## a parallel bilayer of BN sliding from Ab Bc to Ab Ca stacking, sites lettered from the bottom, anions in capitals
optB86b-vdW results
remark: not checked against measurements
peak interlayer shear stress τ<sub>max</sub>: 278 MPa

## adsorbed Hf atom (Hf_ad) on free-standing monolayer 1T-HfS<sub>2</sub>
HSE06 hybrid DFT results
remark: depends on the cell's size; not checked against measurements
binding energy of the free neutral atom to the sheet (positive if bound): 4.40 eV